Calculated properties

triclinic Ni₂SbAsO₆ (P1̄)
functional: r²SCAN+U+rVV10
net magnetic moment μ: 0.00 μ_B/atom

monoclinic Ag₃VO₄
functional: HSE
computed band gap Eg: 2.05 eV

rhombohedral Cu₆MgS₆ (R3̄m)
functional: HSE
computed band gap Eg: 0.00 eV

orthorhombic Dy₂Co₂In(041) surface (Cmmm)
functional: r²SCAN
work function Φ: 3.64 eV

tetragonal Ag₂HgSiTe₄ (I4̄2m), Ni_Ag defect
functional: r²SCAN+rVV10, against HSE06's band edges
donor CTL below the CB minimum: 0.36 eV
depth ΔE of the deepest defect level from the closer of Ec and Ev: 0.31 eV
defect PL peak position: 0.24 eV
classical carrier capture barrier ΔEb: 0.11 eV

monoclinic Cs(NO₃)₂ (C2/c)
functional: r²SCAN
shear modulus G: 5 GPa
Young's modulus: 13 GPa

fcc Cu(111) surface
functional: r²SCAN
r2SCAN-calculated hydrogen adsorption energy ΔE_H: -0.298 eV

tetragonal MnFe₃Al₄ (I4/mmm)
functional: r²SCAN, harmonic
lowest zone-center optical phonon frequency from r2SCAN (imaginary modes shown as negative): -89 cm^-1
highest q = 0 phonon frequency from the analytic part of the r2SCAN dynamical matrix: 400 cm^-1
softest cell-doubling zone-boundary phonon in r2SCAN (imaginary frequencies given as negative): -42 cm^-1
softest unstable phonon frequency calculated with the r2SCAN functional (negative, or 0 if there is none): -89 cm^-1
ω_max (r2SCAN): 400 cm^-1